First-principles data

| Formula | Space group | Case | Method | Static permittivity |
|---|---|---|---|---|
| CsCuC2 | P42/mmc | +1.5% uniaxial strain along [110], other dimensions held | DFT-PBEsol | 7.2 |